Calculations on Co substituting for Fe in Y2FeZnC (P4/mmm) (1 in 6) with DFT (PBEsol) yield a substitution energy of -0.19 eV. With rev-vdW-DF2, we obtain for Pb substituting for Al (11-fold site) in Pt2Al3 (P-3m1) (1 in 27) (remark: doubtful: it includes the strain energy of another functional's geometry) a substitution energy of 2.51 eV. Calculations on B substituting for Si (site 4 of 8) in SnGeSi4 (Pm) (1 in 16) with DFT (PBEsol) (remark: doubtful) yield a substitution energy of 0.69 eV. With SG4, we obtain for P substituting for As (site 2 of 2) in La6GeAs3S2 (P-1) (1 in 9) (remark: doubtful: it includes the strain energy of another functional's geometry) a substitution energy of -0.07 eV. With hybrid DFT (HSE06), we obtain for W substituting for Ti in Hf2Nb2TiC5 (R3m) (1 in 4) a substitution energy of 1.83 eV. With DFT (r2SCAN), we obtain for Ti substituting for Sn in Pd6SnTe2 (Cm) (1 in 4) a substitution energy of -0.66 eV. With PET-OMat-S (machine-learned potential), we obtain for Cu substituting for Al (3-fold site) in Mg3FeAl9Si5 (P-62m) (1 in 18) a substitution energy of 0.33 eV. With DFT (r2SCAN), we obtain for Te substituting for Ir in Ba2IrO4 (I4/mmm) (1 in 5) (remark: doubtful) a substitution energy of -0.35 eV. With mBEEF, we obtain for Ga substituting for Zn in La3ZnO6 (Cmc2_1) (1 in 4) (remark: doubtful: it includes the strain energy of another functional's geometry) a substitution energy of -3.34 eV. With r2SCAN+rVV10, we obtain for Al substituting for Co in ScCo2ZnGe2 (P-3m1) (1 in 12) a substitution energy of 0.88 eV. With r2SCAN+SOC, we obtain for Sr substituting for Ba in BaCuSi2P3 (P2_1/m) (1 in 6) (remark: doubtful: it includes the strain energy of another functional's geometry) a substitution energy of 0.43 eV. Calculations on As substituting for Si (site 2 of 2) in Mg2Si (P-62m) (1 in 18) with DFT (r2SCAN) (remark: doubtful) yield a substitution energy of -1.49 eV. With DFT (PBEsol), we obtain for Cd substituting for Hg (site 2 of 3) in Hg3Zn3SeTe5 (Pm) (1 in 6) a substitution energy of -0.46 eV. Calculations on Mg substituting for Zr (7-fold site) in Zr5Te4 (I4/m) (1 in 15) with DFT (r2SCAN) yield a substitution energy of 1.06 eV. With DFT (r2SCAN), we obtain for Hf substituting for Zr in LaZrSi (P4/nmm) (1 in 8) a substitution energy of 0.15 eV. Calculations on Ni substituting for Al in BaCaCuAl (R3m) (1 in 7) with PET-OMat-S (machine-learned potential) yield a substitution energy of 0.27 eV.